When RuCl4 on Cl-precovered Ru(0001) (5.9 Cl/nm²) (1.02 nm² cell) is calculated with r2SCAN+rVV10//rev-vdW-DF2 (remark: the same calculation in rev-vdW-DF2 missed its lab check on clean surfaces; an adsorbed state may be short-lived; it may split as it lands; may be bound too weakly, as this method favours another spin), the change in adsorbate binding energy from the clean surface (positive = weakened, negative = strengthened) is 3.64 eV.
When NO* on PhEt-covered Mo(110) (1.7 PhEt nm⁻²) (1.75 nm² cell, PhEt: ethylbenzene) is calculated with RPBE//rev-vdW-DF2 (remark: the same calculation in rev-vdW-DF2 missed its lab check on clean surfaces; the search may have missed a lower arrangement of the layer; the clean surface's cell may differ in width), the change in adsorbate binding energy from the clean surface (positive = weakened, negative = strengthened) is 0.00 eV.